Crystal  Case  Functional  Remark  Result
amorphous SiO2 with 4.1 OH per nm²  band of the O-H stretch of hydrogen-bonded OH bonded to Si (the higher in wavenumber of 2 such; one mode per cell) at the reacting site before the step O-H* + SiH3(NiPr2) → O-SiH3* + HNiPr2, 1.5 nm² cell  r2SCAN+rVV10  not checked against measurements; one small patch, and a learned potential made the glass  infrared intensity (per cell, field normal to the surface) 0.3 km/mol
otherwise H-covered Si(001)-2×1  band of the O-H stretch of OH bonded to Ge (one mode per cell) at the reacting site after the step H2O(g) → OH* + H* (at the two atoms of one dimer (bare Ge and bare Ge)), 2.4 nm² cell  r2SCAN+rVV10  not checked against measurements; the product may have lower forms  infrared intensity (per cell, field normal to the surface) 16 km/mol
β-phase Si<sub>3</sub>N<sub>4</sub> (0001) surface with areal densities of 6.0 NH<sub>2</sub>/nm² and 6.0 NH/nm²  band of the twist of NH2 bonded to Hf and Si (mixed with the wag of NH2 bonded to Hf and Si; 2 modes per cell) at the reacting site before the step N-HfCl3* + N2H4 → N-HfCl2(NHNH2)* + HCl (earlier: HfCl4 binds at N-H and loses Cl as HCl), simulation cell of 1.5 nm²  PBEsol  not checked against measurements; rough, from few k-points  infrared intensity (per cell, summed over both in-plane directions) 200 km/mol